First-principles data

DFT (PBEsol) run on (110) PdNiGeSi surface (Pmm2, No. 25), slab thickness = 7.0 Å finished: nearest-neighbor distance averaged over all atoms = 2.411 Å, geometric slab thickness excluding atomic radii = 4.746 Å, smallest interatomic separation = 2.355 Å
DFT-LDA run on Nb3Sb (P42/mmc), under -2.4% of biaxial strain in the (001) plane finished: density of states within about 0.4 eV of the Fermi energy = 0.558 states/eV per atom
DFT (PBEsol) run on In₆P₃As₂Sb (P4̄m2, No. 115), neutral As-on-In antisite defect (AsIn) (site 1 of 3), 24-atom host supercell finished: mean outward relaxation of the nearest neighbours around the defect = -0.045 Å, max. displacement of host atoms = 0.064 Å
PET-MAD-S 1.6 (machine-learned potential) run on rock-salt HfN (Fm-3m), neutral N vacancy, 32-atom cell, Hf-rich finished: ΔEf = -0.6 eV
r2SCAN meta-GGA run on InAl₃N₃P (Cm, No. 8), neutral interstitial N (Nᵢ), 24-atom host supercell (remark: doubtful) finished: density of states within about 0.4 eV of the Fermi energy = 0.058 states/eV per atom
rVV10 run on SnGe₃I₈ (R3̄m, No. 166) finished: elastic modulus C44 = 6.14 GPa, highest zone-center phonon frequency of the computed cell = 155.1 1/cm, energy of mixing ΔE_mix (reference states: GeI₂ and SnI₂, both in space group R3̄m) = 5.783 meV atom⁻¹, polycrystalline Poisson's ratio ν (Hill average) = 0.301
MACE-MPA-0 (machine-learned potential) run on (112̄0) LaNdO₃ surface (P3m1, No. 156), slab thickness = 3.8 Å finished: γ_surf = 0.9 J/m2
PET-OMAD-S (machine-learned potential) run on In2AlP2Sb (I4mm), neutral H interstitial, 30-atom cell, from the pure elements finished: ΔEf = -0.1 eV
HSE06 hybrid DFT run on (0001) WSiGe surface (P3₂12, No. 153), slab thickness = 6.7 Å (remark: doubtful) finished: workfunction = 4.5 eV
DFT (PBEsol) run on BaSn₅ (P6/mmm, No. 191), Ge atom occupying a Sn lattice site (GeSn) (4-fold site), Ge doping level: 20% finished: density of states within about 0.4 eV of the Fermi energy = 0.470 states/eV per atom
BLYP run on MgLiBi (F4̄3m, No. 216) (remark: doubtful: it includes the strain energy of another functional's geometry) finished: ΔEf = -0.3 eV per atom
MACE-MPA-0 (machine-learned potential) run on TiSnS₄ (Cm, No. 8) (remark: doubtful: it includes the strain energy of another functional's geometry) finished: ΔEf = -0.8 eV per atom
optB88-vdW run on beta-Ag₂Te (P2₁/c, No. 14) finished: density of states within about 0.4 eV of the Fermi energy = 0.145 states/eV per atom
DFT (PBEsol) run on (010) InGaPAs surface (Cm, No. 8), slab thickness = 10.2 Å finished: calculated bandgap energy = 0.8 eV
r2SCAN meta-GGA run on AgAlTe₂ (I4̄2d, No. 122), Ge atom occupying an Al lattice site (GeAl), 1 in every 10 substituted finished: calculated width of the largest electronic gap close to EF = 0.746 eV, calculated highest occupied to lowest unoccupied eigenvalue gap = 0.052 eV; vs experimental value: undoped AgAlTe2 (chalcopyrite, I-42d): band gap 2.2 eV
r2SCAN meta-GGA run on BaAlSi (P-6m2) finished: cell parameter a = 4.303 Å, lattice parameter c = 5.210 Å
PET-MAD-S 1.6 (machine-learned potential) run on B2NP (P3m1), Ge substituting for P, 1 in 9 finished: substitution energy E_sub = 3.0 eV
AM05 run on Zn₅S₃Se₂ (Cm, No. 8), neutral S vacancy (VS) (site 1 of 3), 30-atom host supercell finished: calculated width of the largest electronic gap close to EF = 1.842 eV, calculated highest occupied to lowest unoccupied eigenvalue gap = 1.842 eV
PBE0@PBE run on Bi₄S₃Se₃ (Pm, No. 6), freestanding sheet, layer count 1 finished: calculated bandgap energy = 2.3 eV
r2SCAN meta-GGA run on (110) CsCl-type MgLa surface, slab thickness = 16.8 Å finished: workfunction = 3.2 eV
DFT (PBE) run on ZnSnSb2 (I-42d), (110) surface, 9.0 Å film finished: γ_surf = 0.4 J/m2
DFT (PBEsol) run on ScTaB₄ (Pmmm, No. 47), biaxially strained by -1.5% in the (001) plane ({10-10} in parent hexagonal indices) finished: density of states within about 0.4 eV of the Fermi energy = 0.111 states/eV per atom
PBE0@PBE run on (001) Mg₂ZnO₃ surface (I4/mmm, No. 139), slab thickness = 19.0 Å finished: ionization energy = 6.4 eV
AM05 run on (010) TaNb surface (Cmme, No. 67), slab thickness = 7.0 Å finished: calculated bandgap energy = 0.0 eV
DFT (PBE) run on Hf₃Ru₂ (P3̄, No. 147), Fe atom occupying a Ru lattice site (FeRu) (8-fold site), 1 in every 12 substituted finished: density of states within about 0.4 eV of the Fermi energy = 0.846 states/eV per atom
DFT (PBEsol) run on Rh, (112̄0) slab, about 8 Å thick, with cobalt in place of the outermost rhodium finished: density of states within about 0.2 eV of the Fermi energy = 1.895 states/eV per atom, electron spin polarization in an energy window around EF = -22.43 %, largest local magnetic moment (spin contribution) = 2.116 Bohr magnetons
DFT (PBEsol) run on (100) BaBiO₂Br surface (I4mm, No. 107), slab thickness = 6.1 Å finished: calculated bandgap energy = 1.6 eV
r2SCAN meta-GGA run on ThSb (Fm-3m), (001) surface, 12.6 Å film finished: nearest-neighbor distance averaged over all atoms = 3.154 Å, geometric slab thickness excluding atomic radii = 10.06 Å, smallest interatomic separation = 3.096 Å
r2SCAN+rVV10 run on Mo₄S₃Te₅ (Cm, No. 8), Cl atom occupying a S lattice site (ClS) (site 3 of 3), 1 in every 6 substituted finished: cell parameter a = 28.10 Å, b lattice parameter = 3.420 Å, lattice parameter c = 5.896 Å, average of the 3 shortest interatomic distances from the doping site = 2.527 Å, change in average atomic volume = 0.480 %
DFT-LDA run on In₂GaP₂Bi (P3m1, No. 156), with -1% equibiaxial strain parallel to (0001) in the ordered crystal's frame finished: density of states within about 0.4 eV of the Fermi energy = 0.074 states/eV per atom
optB88-vdW run on Sn₂Si₃C₄Ge (Cm, No. 8) finished: density of states within about 0.4 eV of the Fermi energy = 0.110 states/eV per atom
DFT (PBE) run on (110) ZnTe surface (F4̄3m, No. 216), slab thickness = 19.7 Å finished: electron affinity = 3.8 eV; vs experimental value: ZnTe (zincblende, F-43m): electron affinity 3.53 eV